compound	symmetry	functional	heat of formation [eV/atom]
WGeSi	#107	revPBE	-0.08